Computed values

With LDA, we obtain for La2PTe (P4/mmm) (remark: doubtful) a density of states within about 0.4 eV of the Fermi level of 0.406 states/eV per atom.

Calculations on RuSiO4 (I41md) with r²SCAN+rVV10 yield a density of states within about 0.4 eV of the Fermi level of 0.300 states/eV per atom.

With r2SCAN, we obtain for In2AsN (P-4m2) (remark: doubtful) a density of states within about 0.4 eV of the Fermi level of 0.100 states/eV per atom.

With PBEsol, we obtain for In (Fm-3m) a density of states within about 0.4 eV of the Fermi level of 0.474 states/eV per atom and a highest zone-centre vibration of the computed cell of 112.1 cm⁻¹.